Mg1 Na1 Rb1 Te2 (I-4m2, No. 119) by GGA-PBEsol => lowest optical phonon at the zone centre (negative if imaginary) 41.35 cm⁻¹, mean electronic relative permittivity 5.071, long-wavelength refractive index (mean over directions) 2.252